## Mo at the Σ9 (221)[1-10] symmetric tilt grain boundary in fcc Ir, one solute atom per 0.89 nm²
DFT-r2SCAN results
remark: this method missed its lab check
solute segregation energy to the lowest-energy site from a substitutional site in bulk Ir (negative if bound): -0.20 eV